Relaxed structures from a DFT study of interstitial H near the interface of HfO2 on GaN(0001)

They can include metastable forms and reference structures, such as a clean host or a free molecule. Learned potentials proposed many of the starting structures, and made any amorphous part.

A periodic cell (Ga75H5Hf36N75O73, net moment 1 μB), relaxed in r2SCAN:
264
Lattice="11.4785 0 0 -0.4415 11.47 0 0.3635 -0.1144 23.3649" pbc="T T T"
N 8.942 2.498 0.016
N 5.832 3.235 0.045
N 4.93 6.279 0.035
N 6.746 0.354 0.117
N 2.599 3.85 0.075
N 1.851 6.928 0.099
N 10.248 7.804 0.135
N 0.557 1.429 0.169
N 10.988 4.632 0.158
N 7.005 8.568 0.199
N 4.198 9.256 0.227
N 3.653 0.853 0.299
N 8.024 5.565 0.276
N 1.035 9.991 0.322
N 9.311 10.827 0.382
Ga 4.414 4.459 0.674
Ga 8.488 0.756 0.826
Ga 10.714 2.804 0.809
Ga 7.577 3.708 0.777
Ga 1.302 5.157 0.764
Ga 9.834 6.03 0.85
Ga 0.547 8.186 0.847
Ga 8.8 8.995 0.788
Ga 2.859 10.486 0.814
Ga 5.385 1.507 0.873
Ga 2.258 2.091 0.856
Ga 6.635 6.791 0.924
Ga 3.576 7.489 0.858
Ga 5.872 10.015 0.855
Ga -0.355 11.229 0.982
N 7.592 3.737 2.743
N 4.464 4.49 2.675
N 1.378 5.228 2.732
N 8.483 0.691 2.781
N 5.375 1.46 2.799
N 2.277 2.165 2.787
N 10.688 2.913 2.766
N 9.79 6.019 2.788
N 6.674 6.782 2.833
N 3.591 7.533 2.792
N 0.52 8.275 2.785
N 8.89 9.05 2.762
N 5.838 9.903 2.805
N 2.745 10.585 2.775
N -0.354 11.316 2.873
Ga 6.719 0.202 3.44
Ga 3.614 0.902 3.419
Ga 8.914 2.465 3.425
Ga 5.809 3.258 3.383
Ga 2.717 3.97 3.377
Ga 11.107 4.717 3.402
Ga 8.024 5.513 3.429
Ga 4.902 6.249 3.416
Ga 1.83 6.998 3.427
Ga 10.22 7.804 3.432
Ga 7.131 8.588 3.43
Ga 4.075 9.329 3.413
Ga 9.322 10.837 3.431
Ga 0.519 1.659 3.451
Ga 0.999 10.05 3.45
N 5.816 3.254 5.338
N 2.722 4.001 5.342
N 6.711 0.186 5.379
N 3.612 0.935 5.361
N 0.515 1.704 5.389
N 8.912 2.478 5.38
N 11.109 4.76 5.364
N 8.022 5.538 5.378
N 4.921 6.292 5.364
N 1.832 7.048 5.377
N 10.225 7.827 5.381
N 7.138 8.592 5.379
N 4.057 9.344 5.367
N 0.968 10.1 5.393
N 9.339 10.872 5.377
Ga 8.474 0.688 6.018
Ga 5.382 1.464 5.974
Ga 2.29 2.216 5.988
Ga 10.676 2.989 6.028
Ga 7.58 3.754 5.999
Ga 4.486 4.514 5.991
Ga 1.394 5.268 6.01
Ga 9.791 6.043 6.015
Ga 6.685 6.814 6.008
Ga 3.599 7.568 6.008
Ga 0.509 8.322 6.029
Ga 8.899 9.097 6.032
Ga 5.818 9.869 6.008
Ga 2.738 10.623 6.005
Ga 11.109 11.384 6.003
N 5.393 1.467 7.913
N 2.297 2.241 7.937
N 4.496 4.538 7.94
N 8.478 0.696 7.971
N 10.683 3.021 7.999
N 7.583 3.77 7.953
N 1.392 5.305 7.976
N 9.783 6.074 7.975
N 6.678 6.844 7.967
N 3.589 7.593 7.969
N 0.498 8.358 7.986
N 8.9 9.128 7.982
N 5.811 9.884 7.957
N 2.73 10.656 7.951
N 11.107 11.428 7.951
Ga 6.699 0.194 8.582
Ga 3.639 0.977 8.56
Ga 0.544 1.728 8.589
Ga 8.903 2.484 8.57
Ga 5.807 3.24 8.552
Ga 2.735 4.025 8.559
Ga 11.106 4.825 8.633
Ga 8.007 5.572 8.577
Ga 4.913 6.323 8.603
Ga 1.827 7.094 8.614
Ga 10.203 7.857 8.643
Ga 7.136 8.631 8.627
Ga 4.048 9.381 8.59
Ga 0.955 10.163 8.566
Ga 9.366 10.9 8.633
N 6.714 0.196 10.529
N 3.676 1.007 10.498
N 8.902 2.49 10.544
N 5.809 3.228 10.49
N 2.762 4.043 10.5
N 7.981 5.59 10.525
N 4.029 9.409 10.542
N 0.949 10.212 10.502
N 0.576 1.769 10.561
N 11.111 4.869 10.642
N 4.883 6.343 10.577
N 1.799 7.126 10.605
N 10.189 7.887 10.603
N 7.128 8.665 10.579
N 9.394 10.925 10.597
Ga 10.685 3.041 11.041
Ga 7.55 3.791 11.024
Ga 8.467 0.674 11.13
Ga 2.379 2.267 11.125
Ga 4.525 4.516 11.139
Ga 6.672 6.891 11.148
Ga 0.465 8.466 11.107
Ga 2.718 10.715 11.098
Ga 11.585 -0.006 11.242
Ga 5.43 1.464 11.227
Ga 1.466 5.291 11.155
Ga 3.571 7.654 11.189
Ga 5.779 9.922 11.211
Ga 9.707 6.125 11.279
Ga 8.882 9.159 11.347
O 10.609 2.896 12.9
O 7.486 3.737 12.893
H 8.832 9.272 12.899
O 2.514 11.075 12.88
O 8.354 0.675 13.039
O 2.517 2.416 13.014
O 4.781 4.231 12.977
O 2.055 5.354 12.971
O 9.211 6.313 13.038
O 6.388 6.943 12.993
O 0.599 8.741 12.981
O 0.327 0.178 13.111
O 5.505 1.168 13.069
O 3.369 7.943 13.078
O 5.616 9.936 13.065
Hf 8.811 2.543 13.837
Hf 1.52 7.167 13.864
Hf 0.7 2.039 13.952
Hf 6.425 5.141 14.074
Hf 3.899 0.865 14.207
Hf 5.111 8.094 14.182
Hf 1.166 10.312 14.319
Hf 3.341 4.466 14.38
Hf 6.702 11.236 14.448
O 4.675 6.086 14.603
O 11.394 6.134 14.666
O 8.945 4.221 14.984
Hf 9.363 6.309 14.966
O 6.676 9.204 15.027
O 1.873 0.933 15.147
O 1.435 3.558 15.154
O 3.004 10.549 15.22
O 10.4 1.951 15.324
O 7.629 1.834 15.364
O 3.981 2.605 15.425
O 2.381 6.119 15.411
O 7.376 6.393 15.53
O 1.326 8.444 15.482
O 5.526 0.387 15.63
O 11.186 10.332 15.707
O 5.978 4.194 15.792
O 8.355 10.931 15.94
O 4.236 8.429 16.07
O 9.588 8.105 16.183
Hf 0.683 5.125 16.282
Hf 6.028 2.3 16.649
Hf 10.586 0.318 16.657
Hf 7.707 9.076 16.686
Hf 9.376 3.314 16.82
O 9.928 5.44 16.835
Hf 2.517 2.327 16.978
Hf 11.32 8.708 17.024
Hf 4.018 10.388 16.971
Hf 2.964 7.22 17.065
O 2.505 4.496 17.197
O 4.657 6.027 17.343
Hf 6.677 5.555 17.405
O 5.993 10.045 17.409
O 0.807 1.366 17.452
O 7.555 3.567 17.529
O 0.681 6.779 17.516
O 11.351 3.791 17.553
O 3.52 0.682 17.688
O 6.974 7.565 17.879
O 2.365 9.1 17.874
O 9.766 1.647 17.983
O 4.472 2.926 18.078
O 10.577 10.281 18.117
O 6.262 1.069 18.337
O 8.158 9.725 18.698
Hf 3.827 4.789 18.757
O 8.394 5.821 18.866
Hf 10.351 5.759 18.858
Hf 11.571 2.43 19.089
O 2.944 6.703 19.121
O 10.243 7.769 19.141
O 2.083 3.076 19.206
O 5.851 4.972 19.248
O 4.229 10.466 19.155
Hf 6.383 10.719 19.305
Hf 4.544 1.263 19.532
O 10.224 3.866 19.702
Hf 7.937 7.68 19.682
Hf 2.821 9.159 19.882
Hf 9.606 10.568 19.942
O 11.411 0.617 19.973
O 6.372 8.976 20.408
O 8.443 0.308 20.488
O 5.666 2.662 20.667
O 1.225 7.981 20.792
O 5.852 0.271 20.874
O 3.825 4.797 20.908
O 1.18 5.121 20.974
O 8.98 8.864 21.042
O 2.118 10.561 20.956
O 2.953 1.545 21.052
Hf 6.227 4.547 21.144
O 10.072 6.014 21.114
O 6.942 6.555 21.148
O 3.949 8.02 21.127
O 0.335 2.649 21.292
O 8.036 3.629 21.309
Hf 2.524 6.508 21.305
Hf 2.254 3.435 21.367
Hf 10.754 7.964 21.37
O 11.038 10.121 21.419
Hf 1.187 0.416 21.5
Hf 7.206 1.538 21.634
Hf 10.137 4.008 21.692
Hf 5.777 8.039 22.048
H 4.03 0.774 22.641
H 8.319 5.68 22.646
H 1.431 9.788 22.668
H 9.777 10.678 22.734

A periodic cell (Ga75H5Hf36N75O73, charge +1), relaxed in r2SCAN:
264
Lattice="11.4785 0 0 -0.4415 11.47 0 0.3635 -0.1144 23.3649" pbc="T T T"
N 8.942 2.478 0.035
N 6.747 0.332 0.126
N 5.834 3.22 0.059
N 2.605 3.834 0.089
N 4.931 6.261 0.053
N 1.856 6.912 0.109
N 10.25 7.785 0.144
N 0.559 1.416 0.181
N 10.991 4.613 0.175
N 7.007 8.55 0.208
N 4.199 9.238 0.235
N 3.655 0.837 0.304
N 8.024 5.548 0.287
N 1.035 9.976 0.329
N 9.315 10.809 0.389
Ga 4.417 4.442 0.682
Ga 8.49 0.735 0.833
Ga 10.714 2.786 0.816
Ga 7.58 3.691 0.782
Ga 1.306 5.142 0.768
Ga 8.804 8.978 0.79
Ga 2.861 10.47 0.816
Ga 5.387 1.49 0.876
Ga 2.261 2.074 0.864
Ga 9.835 6.011 0.857
Ga 6.636 6.774 0.928
Ga 3.578 7.474 0.862
Ga 0.549 8.169 0.85
Ga 5.873 9.996 0.861
Ga -0.352 11.213 0.989
N 4.467 4.473 2.685
N 1.382 5.211 2.739
N 8.485 0.672 2.788
N 5.377 1.441 2.803
N 2.279 2.147 2.796
N 10.691 2.894 2.774
N 7.595 3.719 2.751
N 9.793 6 2.796
N 6.676 6.764 2.837
N 3.594 7.515 2.798
N 0.523 8.257 2.79
N 8.893 9.032 2.767
N 5.841 9.884 2.811
N 2.747 10.566 2.779
N -0.352 11.298 2.88
Ga 6.72 0.184 3.443
Ga 3.617 0.884 3.421
Ga 8.916 2.446 3.428
Ga 5.812 3.238 3.386
Ga 2.719 3.952 3.381
Ga 11.11 4.699 3.404
Ga 8.026 5.495 3.432
Ga 4.904 6.232 3.419
Ga 1.833 6.981 3.43
Ga 10.223 7.787 3.434
Ga 7.134 8.569 3.432
Ga 4.077 9.312 3.414
Ga 9.325 10.818 3.434
Ga 0.521 1.641 3.455
Ga 1.001 10.032 3.453
N 5.817 3.236 5.34
N 2.724 3.984 5.345
N 6.713 0.169 5.38
N 3.614 0.917 5.362
N 0.516 1.686 5.393
N 8.915 2.46 5.382
N 11.111 4.742 5.366
N 8.024 5.52 5.38
N 4.923 6.275 5.366
N 1.835 7.029 5.379
N 10.228 7.809 5.384
N 7.141 8.574 5.38
N 4.06 9.325 5.369
N 0.971 10.082 5.394
N 9.341 10.854 5.379
Ga 8.477 0.669 6.018
Ga 5.384 1.445 5.975
Ga 2.293 2.197 5.989
Ga 10.678 2.971 6.03
Ga 7.581 3.735 6
Ga 4.488 4.497 5.992
Ga 1.396 5.25 6.01
Ga 9.793 6.025 6.015
Ga 6.687 6.796 6.009
Ga 3.601 7.55 6.01
Ga 0.512 8.304 6.03
Ga 8.901 9.079 6.032
Ga 5.82 9.851 6.009
Ga 2.74 10.605 6.006
Ga 11.111 11.366 6.003
N 5.396 1.448 7.912
N 2.3 2.222 7.935
N 4.5 4.519 7.939
N 2.734 10.637 7.95
N 11.11 11.409 7.949
N 8.481 0.677 7.968
N 10.686 3.003 7.998
N 7.586 3.751 7.951
N 1.395 5.286 7.974
N 9.786 6.054 7.973
N 6.681 6.825 7.966
N 3.592 7.574 7.967
N 0.502 8.339 7.984
N 8.903 9.109 7.981
N 5.814 9.865 7.955
Ga 6.702 0.175 8.581
Ga 3.642 0.958 8.559
Ga 0.547 1.708 8.588
Ga 8.905 2.465 8.57
Ga 5.81 3.221 8.551
Ga 2.738 4.006 8.557
Ga 11.109 4.807 8.631
Ga 8.009 5.552 8.576
Ga 4.916 6.304 8.604
Ga 1.83 7.076 8.612
Ga 10.207 7.839 8.641
Ga 7.139 8.612 8.627
Ga 4.052 9.362 8.59
Ga 0.958 10.145 8.564
Ga 9.369 10.881 8.633
N 6.717 0.177 10.525
N 3.678 0.989 10.493
N 8.904 2.472 10.539
N 5.812 3.211 10.486
N 2.764 4.024 10.495
N 7.983 5.57 10.521
N 4.032 9.389 10.54
N 0.953 10.194 10.497
N 0.578 1.751 10.555
N 11.114 4.85 10.636
N 4.885 6.324 10.573
N 1.801 7.108 10.598
N 10.194 7.867 10.597
N 7.131 8.645 10.577
N 9.397 10.906 10.593
Ga 10.688 3.022 11.04
Ga 7.552 3.771 11.025
Ga 8.469 0.654 11.13
Ga 2.381 2.247 11.123
Ga 4.526 4.497 11.137
Ga 1.47 5.273 11.15
Ga 6.675 6.871 11.149
Ga 0.469 8.449 11.105
Ga 2.722 10.696 11.097
Ga 11.588 -0.025 11.24
Ga 5.432 1.446 11.224
Ga 3.573 7.635 11.189
Ga 5.783 9.904 11.213
Ga 9.708 6.106 11.273
Ga 8.886 9.139 11.345
O 10.613 2.876 12.895
O 7.489 3.717 12.89
H 8.84 9.249 12.896
O 2.518 11.055 12.876
O 8.357 0.656 13.035
O 2.515 2.4 13.008
O 4.779 4.213 12.971
O 2.049 5.34 12.964
O 9.225 6.293 13.032
O 6.391 6.918 12.991
O 0.604 8.716 12.976
O 0.332 0.158 13.105
O 5.508 1.152 13.061
O 3.374 7.92 13.074
O 5.624 9.915 13.064
Hf 8.816 2.524 13.836
Hf 1.524 7.148 13.87
Hf 0.702 2.018 13.952
Hf 6.425 5.118 14.077
Hf 3.908 0.843 14.204
Hf 5.115 8.071 14.184
Hf 1.172 10.293 14.316
Hf 3.338 4.444 14.376
Hf 6.712 11.213 14.451
O 4.676 6.062 14.604
O 11.397 6.118 14.669
O 8.951 4.202 14.98
Hf 9.364 6.29 14.963
O 6.68 9.183 15.028
O 1.881 0.914 15.144
O 1.435 3.541 15.146
O 3.012 10.527 15.216
O 10.405 1.928 15.321
O 7.638 1.815 15.366
O 3.985 2.584 15.415
O 2.385 6.098 15.413
O 7.377 6.372 15.527
O 1.332 8.429 15.481
O 5.534 0.367 15.628
O 11.191 10.316 15.704
O 5.981 4.172 15.796
O 8.36 10.91 15.942
O 4.238 8.404 16.072
O 9.592 8.085 16.183
Hf 0.685 5.104 16.282
Hf 10.59 0.299 16.659
Hf 6.037 2.278 16.651
Hf 7.712 9.055 16.687
Hf 9.377 3.292 16.816
O 9.922 5.422 16.835
Hf 2.527 2.3 16.964
Hf 11.325 8.691 17.017
Hf 4.022 10.364 16.97
Hf 2.968 7.195 17.071
O 2.51 4.463 17.189
Hf 6.678 5.535 17.406
O 4.657 6.004 17.351
O 5.996 10.024 17.41
O 0.816 1.353 17.452
O 7.559 3.546 17.53
O 0.68 6.76 17.515
O 11.348 3.774 17.552
O 3.523 0.657 17.688
O 6.979 7.544 17.883
O 2.372 9.075 17.882
O 9.774 1.628 17.985
O 4.472 2.897 18.077
O 10.582 10.259 18.117
O 6.269 1.049 18.342
O 8.163 9.704 18.701
Hf 3.823 4.757 18.76
Hf 10.347 5.74 18.852
O 8.392 5.798 18.875
Hf 11.581 2.415 19.088
O 2.933 6.665 19.129
O 2.086 3.088 19.224
O 5.852 4.941 19.249
O 10.24 7.745 19.155
O 4.235 10.445 19.16
Hf 6.389 10.699 19.303
Hf 4.549 1.237 19.532
O 10.239 3.853 19.707
Hf 7.941 7.661 19.685
Hf 2.826 9.144 19.89
Hf 9.614 10.551 19.942
O 11.427 0.597 19.968
O 6.377 8.96 20.416
O 8.452 0.292 20.492
O 5.67 2.636 20.675
O 1.227 7.964 20.798
O 5.86 0.246 20.878
O 3.825 4.777 20.916
O 1.169 5.1 21.021
O 8.983 8.85 21.048
O 2.122 10.543 20.967
O 2.954 1.525 21.052
Hf 6.238 4.52 21.137
O 10.07 5.996 21.129
O 3.952 7.995 21.132
O 6.938 6.535 21.154
O 0.339 2.623 21.3
O 8.046 3.606 21.315
Hf 2.521 6.486 21.303
Hf 2.257 3.414 21.373
Hf 10.753 7.944 21.373
O 11.039 10.108 21.428
Hf 1.189 0.399 21.504
Hf 7.213 1.51 21.635
Hf 10.152 3.997 21.692
Hf 5.781 8.018 22.047
H 4.029 0.759 22.646
H 8.322 5.658 22.656
H 1.43 9.772 22.674
H 9.782 10.66 22.741

A periodic cell (Ga75H5Hf36N75O73, charge +1), relaxed in r2SCAN:
264
Lattice="11.4785 0 0 -0.4415 11.47 0 0.3635 -0.1144 23.3649" pbc="T T T"
N 6.702 0.428 0.071
N 8.939 2.61 0.091
N 5.764 3.408 0.069
N 2.553 3.998 0.099
N 10.96 4.73 0.144
N 4.881 6.4 0.105
N 1.813 7.04 0.105
N 10.234 7.875 0.091
N 0.968 10.272 0.132
N 0.555 1.6 0.188
N 6.951 8.63 0.163
N 7.992 5.648 0.275
N 4.036 9.45 0.257
N 9.297 10.933 0.304
N 3.638 1.019 0.384
Ga 4.353 4.582 0.717
Ga 0.535 8.438 0.707
Ga 8.798 9.081 0.698
Ga 8.469 0.862 0.79
Ga 10.719 2.924 0.831
Ga 7.535 3.798 0.786
Ga 1.24 5.278 0.782
Ga 9.819 6.109 0.828
Ga 5.836 10.102 0.791
Ga 5.375 1.657 0.855
Ga 2.214 2.247 0.908
Ga 3.516 7.591 0.851
Ga 2.668 10.718 0.913
Ga 6.612 6.854 0.968
Ga -0.382 11.406 0.984
N 8.442 0.772 2.747
N 4.422 4.593 2.713
N 1.338 5.338 2.749
N 0.49 8.41 2.704
N 8.851 9.146 2.699
N 5.783 9.982 2.741
N 5.357 1.559 2.79
N 2.244 2.28 2.839
N 10.658 3.016 2.794
N 7.556 3.828 2.752
N 9.758 6.112 2.778
N 3.56 7.65 2.776
N 2.691 10.7 2.831
N 6.643 6.869 2.853
N 11.072 11.428 2.881
Ga 6.681 0.281 3.413
Ga 3.592 1.024 3.437
Ga 8.881 2.546 3.414
Ga 5.777 3.352 3.395
Ga 2.673 4.083 3.407
Ga 11.069 4.816 3.414
Ga 8.004 5.597 3.435
Ga 4.86 6.352 3.425
Ga 1.777 7.123 3.393
Ga 10.197 7.906 3.379
Ga 7.102 8.684 3.404
Ga 4.033 9.431 3.419
Ga 9.279 10.921 3.412
Ga 0.48 1.761 3.473
Ga 0.932 10.151 3.457
N 5.788 3.321 5.347
N 10.196 7.897 5.348
N 6.68 0.244 5.355
N 3.586 1.007 5.374
N 0.48 1.769 5.408
N 8.881 2.535 5.373
N 2.688 4.078 5.363
N 11.075 4.828 5.375
N 7.994 5.604 5.38
N 4.888 6.368 5.367
N 1.797 7.125 5.355
N 7.11 8.663 5.355
N 4.029 9.414 5.363
N 0.929 10.168 5.396
N 9.304 10.934 5.363
Ga 11.511 -0.022 6.009
Ga 8.441 0.745 6.012
Ga 5.36 1.523 5.975
Ga 2.256 2.284 5.994
Ga 10.642 3.052 6.037
Ga 7.558 3.814 5.998
Ga 4.458 4.583 5.993
Ga 1.36 5.344 6.011
Ga 9.763 6.115 6.013
Ga 6.659 6.883 6.004
Ga 3.562 7.637 6.006
Ga 0.473 8.387 6.024
Ga 8.871 9.158 6.023
Ga 5.791 9.931 6.006
Ga 2.703 10.688 6.003
N 5.372 1.5 7.911
N 2.265 2.276 7.935
N 7.572 3.804 7.947
N 4.475 4.578 7.934
N 2.703 10.684 7.947
N 11.52 -0.01 7.958
N 8.451 0.728 7.965
N 10.657 3.053 8.008
N 1.367 5.34 7.977
N 9.762 6.109 7.975
N 6.66 6.882 7.964
N 3.563 7.631 7.964
N 0.47 8.386 7.98
N 8.876 9.16 7.978
N 5.789 9.917 7.951
Ga 3.607 1.008 8.542
Ga 5.794 3.28 8.536
Ga 6.677 0.222 8.589
Ga 0.518 1.757 8.603
Ga 8.879 2.509 8.584
Ga 2.715 4.055 8.551
Ga 11.081 4.852 8.641
Ga 7.987 5.6 8.582
Ga 4.892 6.36 8.597
Ga 1.803 7.125 8.614
Ga 10.179 7.887 8.649
Ga 7.111 8.667 8.638
Ga 4.029 9.415 8.597
Ga 0.925 10.187 8.568
Ga 9.337 10.931 8.642
N 6.688 0.203 10.533
N 3.636 1.012 10.467
N 5.804 3.255 10.461
N 2.755 4.039 10.488
N 7.968 5.588 10.531
N 0.924 10.198 10.503
N 0.556 1.765 10.578
N 8.885 2.483 10.556
N 4.869 6.356 10.563
N 1.786 7.117 10.598
N 10.172 7.882 10.608
N 7.104 8.679 10.592
N 4.018 9.417 10.55
N 9.367 10.932 10.605
N 11.095 4.857 10.653
Ga 7.54 3.784 11.049
Ga 2.362 2.269 11.132
Ga 10.665 3.03 11.081
Ga 4.519 4.529 11.123
Ga 1.458 5.277 11.141
Ga 6.659 6.893 11.144
Ga 0.454 8.449 11.123
Ga 2.697 10.72 11.079
Ga 8.432 0.668 11.161
Ga 5.389 1.494 11.17
Ga 3.556 7.657 11.188
Ga 11.567 -0.021 11.256
Ga 9.692 6.119 11.292
Ga 5.758 9.941 11.268
Ga 8.865 9.16 11.353
O 10.597 2.797 12.935
O 7.508 3.662 12.917
O 4.809 4.211 12.947
H 8.843 9.246 12.904
O 2.501 11.028 12.864
O 5.379 1.271 12.976
O 2.507 2.393 13.03
O 2.067 5.256 12.952
O 6.405 6.879 12.988
O 0.624 8.622 12.997
O 0.329 0.079 13.13
O 8.31 0.597 13.083
O 9.246 6.219 13.068
O 3.388 7.859 13.079
O 5.621 9.925 13.128
Hf 8.808 2.457 13.893
Hf 1.542 7.041 13.885
Hf 0.702 1.925 13.985
Hf 6.453 5.085 14.09
Hf 3.927 0.809 14.172
Hf 5.137 8.018 14.175
Hf 3.354 4.33 14.336
Hf 1.229 10.192 14.324
O 4.711 6.012 14.625
Hf 6.875 11.074 14.6
O 11.451 5.967 14.674
O 6.819 8.991 14.946
Hf 9.441 6.165 14.998
O 8.943 4.087 15.058
O 1.887 0.799 15.156
O 1.491 3.395 15.22
O 3.085 10.422 15.162
O 10.462 1.835 15.376
O 2.426 5.914 15.427
O 7.737 1.676 15.492
O 3.992 2.517 15.46
O 1.441 8.271 15.479
O 5.567 0.355 15.557
O 7.446 6.309 15.565
O 6.047 4.075 15.789
O 11.326 10.158 15.784
O 8.548 10.712 15.858
O 4.301 8.343 16.116
O 9.72 7.926 16.21
Hf 0.714 4.947 16.321
Hf 7.852 8.82 16.606
Hf 10.712 0.167 16.667
Hf 6.027 2.193 16.698
O 10.015 5.246 16.836
Hf 4.192 10.351 16.847
Hf 9.393 3.128 16.898
Hf 2.536 2.198 17.041
Hf 3.016 7.085 17.022
Hf 0.023 8.578 17.14
O 6.243 10.111 17.13
O 4.683 5.845 17.334
O 2.46 4.353 17.359
Hf 6.711 5.423 17.411
O 0.849 1.203 17.546
O 0.746 6.582 17.542
O 7.561 3.402 17.579
O 11.402 3.625 17.647
O 3.545 0.473 17.711
O 6.96 7.466 17.879
O 2.111 8.879 17.857
O 9.813 1.418 18.041
O 4.428 2.775 18.113
O 10.702 10.184 18.19
O 6.14 0.879 18.358
O 8.265 9.546 18.623
Hf 3.863 4.673 18.798
Hf 10.442 5.563 18.849
O 8.459 5.728 18.781
O 4.443 9.848 18.861
O 3.138 6.716 19.13
O 10.363 7.61 19.119
Hf 6.429 10.513 19.132
Hf 11.535 2.242 19.195
O 5.899 4.775 19.237
O 2.116 2.743 19.324
Hf 4.346 1.027 19.617
O 10.069 3.687 19.645
Hf 8.059 7.555 19.615
Hf 2.886 8.907 19.713
Hf 9.697 10.444 19.937
O 11.417 0.552 20.331
O 8.396 0.107 20.412
O 6.507 8.825 20.354
O 2.395 10.701 20.386
O 5.554 2.416 20.701
O 1.362 5.127 20.748
O 5.749 -0.036 20.752
O 1.375 7.88 20.819
O 3.922 4.668 20.948
O 9.069 8.733 21.013
Hf 6.178 4.289 21.139
O 10.073 5.875 21.065
O 6.993 6.358 21.128
O 4.052 7.989 21.222
O 11.218 9.834 21.226
O 2.958 1.47 21.32
O 11.679 2.848 21.298
O 7.947 3.327 21.253
Hf 10.864 7.803 21.304
Hf 2.144 3.334 21.416
Hf 2.674 6.423 21.388
Hf 7.127 1.26 21.468
Hf 1.452 -0.061 21.619
Hf 9.996 3.904 21.674
Hf 5.958 7.834 21.944
H 8.262 5.754 22.644
H 4.162 9.452 22.633
H 3.93 0.977 22.728
H 9.758 10.842 22.657
